Formula	Symmetry	measured	Method	Refractive index n	Double refraction
Cd(OH)F	Pmn21	-	r²SCAN, of the electrons alone, at long wavelengths	1.700	0.054
tetragonal NaScF$_{4}$	P4/nbm, tetragonal	NaScF4 (hexagonal): refractive index = 1.431 (at 589 nm, in the basal plane)	r²SCAN, of the electrons alone, at long wavelengths	1.509	0.061
monoclinic LuZnF$_{5}$	Cm, monoclinic	-	r²SCAN, of the electrons alone, at long wavelengths	1.513	0.029
monoclinic KNa$_{2}$B$_{3}$O$_{6}$	C2, monoclinic	-	r²SCAN, of the electrons alone, at long wavelengths	1.535	0.107
ZnMoO4	P2/c	-	LDA, of the electrons alone	2.507	0.238
orthorhombic CsBr$_{3}$	Pnma, orthorhombic	-	r²SCAN, of the electrons alone, at long wavelengths	1.864	0.407
monoclinic CsNbB$_{2}$O$_{6}$	Cm, monoclinic	-	r²SCAN, of the electrons alone, at long wavelengths	1.794	0.085
RbNbO3	R3m	-	r²SCAN, of the electrons alone, at long wavelengths	2.163	0.135